crystal; case; theory; remark; result
clean germanium (111) surface with a 2×2 array of adatoms; "reaction SiCl4(g) → SiCl3* + Cl* (dissociative adsorption; SiCl3 goes to the Ge rest atom and Cl to the Ge adatom) at an adatom and the nearest rest atom (bare Ge and bare Ge), 1.66 nm² cell"; r²SCAN+rVV10; not checked against measurements; "adsorption energy before reaction (negative if bound) -0.48 eV; reaction energy (from the separated reactants to the product) -1.27 eV"
amorphous Si3N4 terminated with 4.3 F atoms and 4.3 NH groups per nm²; etch step (*N)2(*NH)SiF + H2O(g) → (*N)(*NH)SiF(OH) + *NH (H2O breaking the Si-N back bond (to *N)), at the Si that starts bonded to F at 1.59, N at 1.69, N at 1.80 and N at 1.84 Å, whose 1.84 Å bond breaks, 1.16 nm² cell; RPBE//r²SCAN+rVV10; "not checked against measurements; one patch of a glass that a learned potential made; one site of one small amorphous model; the surface is metastable, as it has a lower form"; adsorption energy before reaction (negative if bound) -0.19 eV